DFT results

compound, space group, method, average Bader volume of Ra [Å3], average Bader volume of As [Å3], average Bader volume of Br [Å3]
Ra4AsBr4, No. 12, r2SCAN+rVV10, 35.5, 49.2, 45.3